Calculated properties

According to PET-OMat-S (machine-learned potential), FePtMn3Ni3 in Pm (remark: doubtful: the cell and its end members may not have kept one structure) has an energy of mixing from FePtNi6 and FePtMn6 in the P-6m2 structure of 30.54 meV/atom.